Computed values

Within PBEsol, wurtzite-type GaN with boron substituted on 16.7% of the cation sites ((0001) film at -2% biaxial strain, one quasi-random Ga40B8N48 cell, lowest unconstrained path found for polarization reversal in 48 formula units) (remark: not checked against measurements) is found to have an activation barrier for ferroelectric switching of 114.1 meV per formula unit.